1. the reaction O3* → O2* + O* on Ni(111): r2SCAN+rVV10//rev-vdW-DF2 (remark: the same calculation in rev-vdW-DF2 missed its lab check; it probably has a faster way to split; no saddle, as the path falls straight to the products; further bonds break past the saddle) peak energy of the proposed reaction pathway with respect to the gaseous reactant -3.63 eV
2. dissociation of adsorbed Al(C2H5)3 into adsorbed Al(C2H5)2 and C2H5 on mixed Al/Ir-terminated IrAl(110) precovered with 3.9 aluminum atoms per nm², cell cross-section 1.02 nm^2: rev-vdW-DF2 (remark: this method missed its lab check on clean surfaces' barriers; no saddle was found on the path; a reactant or product has no intact minimum) peak energy of the proposed reaction pathway with respect to the gaseous reactant -1.75 eV
3. dissociation of adsorbed HCOOH to adsorbed COOH and H on Rh(211) with 1.7 preadsorbed acetylacetonate ligands per nm², 1.78 nm² cell, acac: acetylacetonate: RPBE//rev-vdW-DF2 (remark: any barrier to entering the layer is left out; no saddle, as the path falls straight to the products) peak energy of the proposed reaction pathway with respect to the gaseous reactant 0.08 eV
4. the reaction Si3H8* → SiH3SiH2SiH2* + H* on Si-terminated tetragonal WSi2(112) precovered with 18.5 W per nm², 1.24 nm² cell: RPBE//rev-vdW-DF2 (remark: the layer is metastable; no saddle, as the path falls straight to the products; a reactant or product has no intact minimum; further bonds break past the saddle) peak energy of the proposed reaction pathway with respect to the gaseous reactant -5.59 eV
5. HCOOH* dissociation to COOH* + H* on C2H5/Ru(0001) with 4.9 C2H5 species/nm², cell cross-section 1.02 nm^2: RPBE//rev-vdW-DF2 (remark: the layer has a lower arrangement that the search missed; the search may have missed a lower arrangement of the layer; the barrier may be far too high, as the top wasn't joined to the reactant; any barrier to entering the layer is left out; no saddle, as the path falls straight to the products) peak energy of the proposed reaction pathway with respect to the gaseous reactant 0.87 eV
6. reaction PtF6* → PtF5* + F* on Si-terminated PtSi(011) (axes b < a < c) precovered with 3.8 CH3 per nm², cell cross-section 1.58 nm^2: r2SCAN+rVV10//rev-vdW-DF2 (remark: the same calculation in rev-vdW-DF2 missed its lab check on clean surfaces' barriers; any barrier to entering the layer is left out; no saddle, as the path falls straight to the products; further bonds break past the saddle; the top lies below the separated reactants or products) peak energy of the proposed reaction pathway with respect to the gaseous reactant -7.80 eV
7. the reaction NiCp(NO)* → Ni(NO)* + (Cp)* on Al-terminated NiAl(100): r2SCAN+rVV10//rev-vdW-DF2 (remark: the same calculation in rev-vdW-DF2 missed its lab check; it probably has a faster way to split; no saddle, and the path may rise further) peak energy of the proposed reaction pathway with respect to the gaseous reactant -3.77 eV
8. splitting of surface-bound Si2H6 into adsorbed SiH3SiH2 and one hydrogen adatom on the silicon-terminated (10-12) face of NbSi2 precovered with 5.2 iodine atoms per square nanometer, cell cross-section 1.53 nm^2: rev-vdW-DF2 (remark: this method missed its lab check on clean surfaces' barriers; the layer rearranges into a higher form than its reference, and a lower one may exist; any barrier to entering the layer is left out; no saddle, as the path falls straight to the products; the top lies below the separated reactants or products) peak energy of the proposed reaction pathway with respect to the gaseous reactant -0.47 eV